DFT results

[HSE06] baddeleyite (zirconia), Al atom occupying a Zr lattice site (AlZr), charge 0, spin 1/2, about C1 symmetry, nucleus: Zr with 7 O at 2.04 to 2.30 Å, 4.77 Å from the atom with the most spin (remark: a lower, rearranged state exists; the isotropic part is numerically unsure by about 3 MHz; the isotropic part lacks core polarization): smallest-magnitude principal value of the ⁹¹Zr hyperfine tensor = 0.18 MHz, intermediate-magnitude principal value of the ⁹¹Zr hyperfine tensor = 0.24 MHz, zirconium-91 principal hyperfine coupling (largest in magnitude) = -1.27 MHz